[r²SCAN+rVV10] Ag3 Ba2 Sb4 Sn1 [P-4m2]: reflectance dip wavelength = 690 nm, reflectivity at the dip = 44 %
[DFT (r2SCAN)] Mg1 Ni4 P2 [R-3m]: reflectance dip wavelength = 720 nm, reflectivity at the dip = 46 %